First-principles data

Within ωB97M-V/SMD//B3LYP-D4, the first transition state in the aqueous cleavage of the Si-N bond of Si(SiH3)2(NH2)-NHSiH3 (a cluster model of silicon-rich nitride) by HF2⁻ (3 further explicit waters, etchant at 1 mol/L, associative path; at this point: Si-F forms) is found to have a Si-N Wiberg bond order (bond to the leaving group) of 0.88, an intrinsic atomic orbital charge on the central Si of 0.95 e, an intrinsic atomic orbital charge on the leaving N of -1.14 e and a Si-F Wiberg bond order (forming bond) of 0.14.
Within ωB97M-V/SMD//B3LYP-D4, the intermediate in the aqueous cleavage of the Si-N bond of Si(CH3)2(NH2)-NHSiH3 (a cluster model of SiCN) by F⁻ with NH4⁺ (3 further explicit waters, etchant at 1 mol/L, its parts already together, associative path; at this point: adduct) is found to have a Si-N Wiberg bond order (bond to the leaving group) of 0.30, an intrinsic atomic orbital charge on the central Si of 1.64 e, an intrinsic atomic orbital charge on the leaving N of -0.97 e and a Si-F Wiberg bond order (new bond) of 0.47.
Within ωB97M-V/SMD//B3LYP-D4, the first transition state in the aqueous cleavage of the Si-N bond of SiF3-N(SiH3)2 (a cluster model of silicon nitride) by acid hydrolysis with H3O⁺ (1 further explicit water, etchant at 1 mol/L, associative path; at this point: Si-O forms) is found to have a Si-N Wiberg bond order (bond to the leaving group) of 0.82, an intrinsic atomic orbital charge on the central Si of 2.02 e, an intrinsic atomic orbital charge on the leaving N of -1.35 e and a Si-O Wiberg bond order (forming bond) of 0.18.
the fourth transition state in the aqueous cleavage of the Si-N bond of Si(OH)F2-NHSiH3 (a cluster model of silicon nitride) by F⁻ with NH4⁺ (3 further explicit waters, etchant at 1 mol/L, its parts already together, associative path; at this point: Si-N breaks) was studied in ωB97M-V/SMD//B3LYP-D4, where its Si-N Wiberg bond order (bond to the leaving group) equals 0.25, its intrinsic atomic orbital charge on the central Si equals 1.99 e and its intrinsic atomic orbital charge on the leaving N equals -0.97 e.